YAgO2 in P63/mmc / LDA / E_f: -2.59 eV per atom
Bi2SnGeSb2Te8 in Pm / LDA (remark: doubtful: it includes the strain energy of another functional's geometry) / E_f: -0.17 eV per atom
TiIrGe in P-62m / MACE-MPA-0 (machine-learned potential) / E_f: -0.69 eV per atom
CdZn3Se3Te in Imm2 / PET-MAD-S 1.6+D3(BJ) (machine-learned potential) / E_f: -0.73 eV per atom
Rh2Al3 in P-3m1 / optPBE-vdW (remark: doubtful: it includes the strain energy of another functional's geometry) / E_f: -0.83 eV per atom
PtZn2Si in P63/mmc / PET-OMat-S (machine-learned potential) / E_f: -0.33 eV per atom
C7H5NTe5 in P-1 / r²SCAN+D3(BJ) / E_f: 0.34 eV per atom
V5Ru4Ni in P4/mmm / LAK (remark: doubtful: it includes the strain energy of another functional's geometry) / E_f: -0.25 eV per atom
AlBAs2 in R3m / PBEsol / E_f: -0.01 eV per atom
Pb2Cd2SSe3 in P3m1 / PET-OMAD-S (machine-learned potential) / E_f: -0.41 eV per atom
LiNbCoAl in P-43m / PET-OMat-S (machine-learned potential) / E_f: -0.17 eV per atom
RbKPb2Bi2 in P3m1 / HSE06 / E_f: -0.30 eV per atom
SrAuBi in P4/nmm / PET-MAD-S 1.6 (machine-learned potential) / E_f: -0.75 eV per atom
Au3Ge in Pmmn / PET-OMat-S (machine-learned potential) / E_f: 0.03 eV per atom
MgSc2SiSe6 in R-3 / PBEsol / E_f: -1.10 eV per atom
InScGe2O7 in C2 / MS1 (remark: doubtful: it includes the strain energy of another functional's geometry) / E_f: -2.22 eV per atom